According to ωB97M-V/SMD//B3LYP-D4 with no outer waters, the aqueous [Cd(C5H7O2)(OH)(H2O)2] complex (distorted trigonal bipyramidal, singlet, ligand bound by 2 carbonyl O; ligand, in any protonation state: acetylacetonate) has a lowest Wiberg bond order from Cd to the ligand's carbonyl O of 0.12, a highest Wiberg bond order from Cd to the ligand's carbonyl O of 0.14, a bond order between cadmium and coordinated OH⁻ from Wiberg analysis of 0.28, a smallest WBI between Cd and a coordinated water molecule of 0.07 and a max Wiberg BO for Cd–aqua bonds of 0.08.

At the r2SCAN meta-GGA level, interstitial C near the interface of nitrided SiO2 on the polar faces of 4H-SiC (1.8 Å into the amorphous SiO2 from interface 1, the Si face, (0001), of 4H-SiC against nitrided SiO2, bonded to 1 C + 1 H at charge +2, bonded to 1 C + 2 Si at charge -2, Fermi level at the VBM of 4H-SiC, against graphite) (remark: one site in one model; not checked against measurements) shows a formation energy (q = -1) of 2.90 eV.

According to G0W0@ωB97X-D3(BJ)//ωB97X-D3(BJ), gaseous SiCl2(NH2) (name: amidodichlorosilicon) (remark: not checked against measurements) has an ionization energy of occupied level 7, counted from the highest, degenerate levels grouped of 12.9 eV, an ionization energy of occupied level 8, counted from the highest, degenerate levels grouped of 13.4 eV, an ionization energy of occupied level 9, counted from the highest, degenerate levels grouped of 13.9 eV, an ionization energy of occupied level 10, counted from the highest, degenerate levels grouped of 14.2 eV, an ionization energy of occupied level 11, counted from the highest, degenerate levels grouped of 14.7 eV and an ionization energy of occupied level 12, counted from the highest, degenerate levels grouped of 15.1 eV.

According to PBEsol ΔSCF on r2SCAN+rVV10 geometries, a C atom (in C8H21HfN2O2; bonded to 2 H, O and C; one of 2 alike) of the adsorbed product of the step O-Hf(NEtMe)3* + glycol → O-Hf(NEtMe)2(OCH2CH2OH)* + HNEtMe (earlier: Hf(NEtMe)4 binds at O-H and loses NEtMe as HNEtMe) on (101) surface of α-cristobalite SiO2 with a single-silanol density of 4.9 nm⁻² (adsorbed at an areal density of 0.61/nm²) (remark: not checked against measurements; the product may have lower forms) has a core-level C 1s binding-energy shift (relative to C bonded to 2 H, O and C in gaseous glycol, a mean over 2 such atoms) of -0.08 eV.

According to r2SCAN on HSE06 geometries, the Sc-vacancy pair (ScSi–VC) in 4H-silicon carbide (4H polytype, charge 0, spin 1/2, on the hexagonal site of C and the quasi-cubic site of Si, about Cs symmetry, nucleus: Si with 4 C at 1.88 to 1.89 Å, 6.28 Å from the atom with the most spin, mean of 2 alike) has a ∫(ρ↑ − ρ↓) dV over the atom's Voronoi cell of 0.010 electrons.

At the rev-vdW-DF2 level, Hf(NH3)Br2(ads) → Hf(NH3)Br(ads) + Br(ads) on HfN(100) with mixed Hf/N termination shows a r(Hf···Br) of the scissile bond in the transition structure of 3.78 Å, a rigid-slab imaginary frequency at the first-order saddle point, given as a positive number of 35 1/cm, a net Bader charge of the adsorbate at the transition state of -0.50 e and an E_ZPE(TS) − E_ZPE(IS) of -0.02 eV.

According to harmonic transition-state theory on rev-vdW-DF2, the reaction N(CH3)3* → CH3N(CH2)CH3* + H* on Al/Ru-terminated RuAl(110) (remark: this method missed its lab check on barriers) has a log10(kf/s⁻¹) at 200 °C of 7.7, a log10(kf/s⁻¹) at 300 °C of 8.6, a log10(kf/s⁻¹) at 400 °C of 9.2, a log₁₀(k_−1/s⁻¹), reverse step, per site with θ = 1 for each reacting adsorbate, T = 300 °C of 5.2 and a log₁₀ of the surface reaction probability per collision from the gas phase at 300 °C of -0.1.

At the r2SCAN+rVV10 level, the etch step CCl4(g) → CCl3 (on 1 Si) + Cl (on 1 Si) (CCl4 breaking its C-Cl bond) on bare Si(111), with adatoms and rest atoms (2×2) (1.54 nm² cell) shows a ZPE(TS) − ZPE(adsorbed state) of -0.02 eV, a ZPE correction to the transition-state energy (vs. separated reactants) of -0.01 eV, a zero-point vibrational energy correction to the adsorption energy before reaction of 0.01 eV and a ZPE correction to the reaction energy (separated reactants → product) of 0.02 eV.

According to r2SCAN meta-GGA, Mn on Al's site in zinc-blende AlAs (F-43m) (in its lowest form at each charge) (remark: not checked against measurements) has a lowest principal value of the elastic dipole tensor for q = +1, EF = E_VBM (positive = expansive) of -1.1 eV, an elastic dipole P_mid (intermediate eigenvalue, positive for outward expansion of the crystal), charge +1, EF = VBM of -1.1 eV and a maximum principal elastic dipole, charge +1, EF − E_VBM = 0 (positive for expansion) of 3.7 eV.

According to DD-RSH-CAM, substitutional H on the S site (HS) in zinc-blende ZnS (#216) (remark: this method missed its lab check) has an upper limit of the stable charge-state range of 1 e and a lowest thermodynamically stable charge state of -1 e.

At the ωB97M-V//ωB97X-D3(BJ) level, gaseous PCl(NiPr2) (name: chloro(diisopropylamido)phosphorus) (remark: not checked against measurements) shows an electron affinity E(optimized neutral) − E(optimized anion) of 1.34 eV.

At the DFT (PBEsol) level, the band of the torsion of OH bonded to Al (6 modes per cell) on AlN(10-10) with OH and H coadsorbed one per site on all first-layer Al and N atoms respectively (in-plane cell area of 0.9 nm²) (remark: not checked against measurements; less sure, as it couples to atoms that were held) shows an integrated IR absorption intensity per cell, polarised along the surface normal of 0.1 km/mol.

According to HSE06 hybrid DFT, substitutional Au on the Al site (AuAl) in Al3 In1 P4 (#215) (chemically ordered alloy) has a luminescence band width at 300 K for capture of a hole by the defect with charge -2 of 0.25 eV.

According to LAK on r2SCAN geometries, a Ga atom (bonded to 4 O; 2.84 Å from the defect) at an O vacancy (charge +2; the missing O was bonded to 3 Ga and 1 Zn; nearest metals Ga at 1.9 Å, Ga at 2.3 Å, Zn at 2.5 Å, Ga at 2.8 Å and Ga at 3.0 Å) in amorphous Ga-Zn-O with Ga:Zn = 5:1 (remark: such values missed their lab check; a learned potential made the glass; includes a lasting rearrangement of the glass) has a gallium-71 quadrupolar coupling C_Q of 14.8 MHz.

At the transition-state theory on RPBE with PBEsol's prefactor level, one In adatom at the A step of Pt(111), the step with a square microfacet (remark: the same calculation in r2SCAN+rVV10 missed its lab check on barriers) shows a hop frequency per pathway for crossing the descending step at 25 °C of 2.4e+10 s⁻¹ and a hop frequency per pathway for crossing the descending step at 100 °C of 5.5e+10 s⁻¹.

According to DD-PBE0 on HSE06 geometries, the Si-Zn pair (SiAs–ZnGa) in gallium arsenide (charge -1, spin 1/2, about C3v symmetry, nucleus: Ga with 4 As at 2.45 to 2.46 Å, 6.18 Å from the atom with the most spin, mean of 3 alike) has a ∫(ρ↑ − ρ↓) dV over the atom's Voronoi cell of 0.015 electrons.

According to r2SCAN+rVV10, an isolated slab with 6 metal-atom layers built from bulk P42/nmc ZrO2 in the (001) orientation (Miller indices referred to a 3.6 × 3.6 × 5.2 Å cell, 1 NH3 adsorbed per 26 Å² surface cell on each side) (remark: not checked against measurements; the film left that phase as it relaxed, and what it became depends on the search) has an average bond length in cation layer 1 from the surface (averaged over both surfaces) of 2.081 Å, an average bond length in cation layer 2 from the surface (averaged over both surfaces) of 2.117 Å and an average bond length in cation layer 3 from the surface (averaged over both surfaces) of 2.123 Å.

At the r2SCAN ΔSCF level, an O atom (neighbours Ga at 1.90 Å (which has 3 O), Ga at 1.91 Å (5 O), In at 2.14 Å (6 O); 2.98 Å from the defect) at an O vacancy holding one H (charge -1; as H on metal; the missing O was bonded to 3 Ga; nearest metals Ga at 1.9 Å, Ga at 2.2 Å, Ga at 2.5 Å, Ga at 2.5 Å and Ga at 2.9 Å) in amorphous In-Ga-O with In:Ga = 1:2 (remark: not checked against measurements; a learned potential made the glass; metals trap two of the electrons, and in HSE06 such forms are almost never as stable as charge +1; includes a lasting rearrangement of the glass; without the cell's charged background, about 0.2 eV higher per unit of positive charge) shows an O 1s core-level binding energy shift relative to the O average in the defect-free film of -0.41 eV.

According to HSE06 hybrid DFT, the Mg-P pair (MgSi–PSi) in β-silicon nitride (charge 0, spin 1/2, about C1 symmetry, nucleus: P with 4 N at 1.57 to 1.69 Å, part of the defect, 3.56 Å from the atom with the most spin) (remark: the isotropic part lacks core polarization) has a ³¹P Fermi contact hyperfine constant of -4.84 MHz and a dipolar ³¹P hyperfine coupling T (A∥ = A_iso + 2T) of 0.85 MHz.

According to harmonic transition-state theory on rev-vdW-DF2, the loss of one H atom from adsorbed IrH(PF3)4 to the Ir(111) surface, leaving Ir(PF3)4* and H*, at a PF3 precoverage of 1.9 per nm² (in-plane cell area 1.61 nm²) (remark: this method missed its lab check on clean surfaces' barriers; any barrier to entering the layer is left out; no saddle, as the path falls straight to the products; may be too fast, as any rise to the separated fragments isn't counted; further bonds break past the saddle) has a log10 of the probability of reaction per impinging gas molecule at 300 °C, provided the layer does not block it of -1.7.

At the rev-vdW-DF2 level, CH2N(CH2)CH2(ads) → CH2NCH2(ads) + CH2(ads) on η2-phase CuAl(001), Al/Cu-terminated, Miller indices referred to axes b < c < a (remark: a much lower path may exist) shows a r(N···C) of the scissile bond in the transition structure of 2.15 Å, a rigid-slab imaginary frequency at the first-order saddle point, given as a positive number of 275 1/cm, a net Bader charge of the adsorbate at the transition state of -2.01 e and an E_ZPE(TS) − E_ZPE(IS) of -0.13 eV.

According to PBEsol on rescaled r2SCAN geometries, a free-standing 0.84 nm diameter [110] nanowire of Ta2Si (I4/mcm) (30 atoms per repeat, as Ta20Si10) (remark: this method missed its lab check on elements' work functions; partly reconstructed from the ideal cut) has a work function Φ of 4.04 eV.

According to r2SCAN+rVV10, the band of the C-O stretch of O bonded to C and Ru (the lower in wavenumber of 2 such; one mode per cell) at the reacting site before the step W(CO)5* → W(CO)4* + CO* (earlier: W(CO)6 dissociates at its bond to CO) on bare Ru(0001) surface (in-plane cell area of 1.0 nm²) (remark: not checked against measurements) has an integrated IR absorption intensity per cell, polarised along the surface normal of 2.8 km/mol.

According to HSE06 hybrid DFT, the Ti-Zr pair (TiHf–ZrHf) in m-hafnium oxide (charge -2, spin 1, about C1 symmetry, nucleus: O with 3 Hf at 2.09 to 2.21 Å and 1 Ti at 2.26 Å, 2.26 Å from the atom with the most spin) has a ¹⁷O HFC principal value Aii (lowest in magnitude) of -1.19 MHz, a ¹⁷O principal hyperfine coupling constant (middle by magnitude) of 1.89 MHz, a principal component of A(¹⁷O) with the largest absolute value of 3.16 MHz and a core-polarization contribution to the ¹⁷O isotropic hyperfine coupling constant of 0.38 MHz.